Computed values

## near-interface V_O plus Cl for SiO<sub>2</sub> on Si<sub>3</sub>N<sub>4</sub>, at a depth of 0.2 Å in amorphous Si<sub>3</sub>N<sub>4</sub> from interface 1
r²SCAN results
remark: one site in one model; a metastable level in HSE06; the same calculation in HSE06 missed its lab check
E(+1/0) − E<sub>V</sub>, with E<sub>V</sub> of amorphous Si<sub>3</sub>N<sub>4</sub>: 1.73 eV

## N-vacancy defect near the interface of an amorphous Al<sub>2</sub>O<sub>3</sub> film on amorphous Si<sub>3</sub>N<sub>4</sub>, z = 1.2 Å into a-Si<sub>3</sub>N<sub>4</sub> (z = 0 at interface 2), bonding neighbors: 3 Si
HSE results
remark: one site in one model; a metastable level; the defect moves or rebonds away from this site; this method missed its lab check
E(+1/0) − E<sub>V</sub>, with E<sub>V</sub> of amorphous Si<sub>3</sub>N<sub>4</sub>: 2.46 eV
thermodynamic transition level (+1/0), energy below the conduction band minimum of amorphous Si<sub>3</sub>N<sub>4</sub>: 1.99 eV
E(+1/0) − E<sub>V</sub>, with E<sub>V</sub> of amorphous Al<sub>2</sub>O<sub>3</sub>: 4.59 eV
thermodynamic transition level (+1/0), energy below the conduction band minimum of amorphous Al<sub>2</sub>O<sub>3</sub>: 0.84 eV
E(0/-1) − E<sub>V</sub>, with E<sub>V</sub> of amorphous Si<sub>3</sub>N<sub>4</sub>: 2.16 eV
thermodynamic transition level (0/-1), energy below the conduction band minimum of amorphous Si<sub>3</sub>N<sub>4</sub>: 2.29 eV